Simulation summary

| Compound | Symmetry | Case | expt. | Functional | Remark | Result |
|---|---|---|---|---|---|---|
| Mg4IrPtAl2 | P-6m2 | - | - | PET-OMAD-S (machine-learned potential) | - | volume per atom 17.4 A^3/atom |
| TaNiPt intermetallic | C2/m | +3% (001) biaxial strain | - | DFT-PBEsol | - | calculated band-gap energy 0.00 eV |
| C2 Ca1 Co1 Cr1 | I-4m2 | spins parallel | - | TM | doubtful | net magnetization 0.18 μ_B/atom |
| NbCo2Pb | Fm-3m | - | - | DFT-PBEsol | - | volume per atom 14.7 A^3/atom |
| cinnabar-type HgSe | P3221 | - | HgSe (F-43m): electron mass 0.03 m_e (density-of-states) | rev-vdW-DF2 | - | electron effective mass m* 1.21 m₀ |
| Cr$_2$Ir intermetallic | Fd$\bar{3}$m | - | - | RPA@PBEsol | doubtful: it includes the strain energy of another functional's geometry | ΔE$_f$ -0.08 eV atom⁻¹ |
| gallium aluminum indium nitride (Ga$_4$AlInN$_6$) | Cmmm | +1.6% uniaxial deformation along [001] | - | DFT-HSE06 | - | unit-cell edge length a 4.272 Å; b lattice parameter 12.66 Å; unit cell dimension c 4.354 Å; mass density 7.116 g/cm³; mean nearest-neighbour distance 2.063 Å; minimum distance from Ga to its nearest neighbors 1.989 Å |
| Pb$_2$SnS$_2$Te | P3m1 | - | - | DFT (LDA) | - | calculated minimum direct band gap 0.240 eV |